Computed values

Formula  Symmetry  Theory  Result
rhombohedral Sr<sub>6</sub>Bi<sub>2</sub>Al<sub>12</sub>O<sub>27</sub>  R3, #146  r2SCAN  electron effective mass in the ab plane 2.9 m_e; electron effective mass along c 0.91 m_e
BaAg2SnSe2S2  C2  r²SCAN+rVV10  m<sub>e</sub>* at 3° from c 0.21 m_e; electron m* (∥ b) 0.31 m_e; conduction-band effective mass 3° off the bc-plane normal 0.46 m_e